Simulation summary

r2SCAN + T-matrix and Boltzmann transport gives Mgᵢ in 4H-silicon carbide (4H, q = +2, n_def = 1×10²⁰ cm⁻³, T = 300 K, RTA without phonon-carrier scattering) (remark: this method missed its lab check on dopants that give free carriers; the defect's scattering is probably a little low) a phonon frequency f_50 at 50% of the accumulated κ_ph of 3.7 THz and a phonon mean free path at 50% cumulative thermal conductivity of 1100 nm.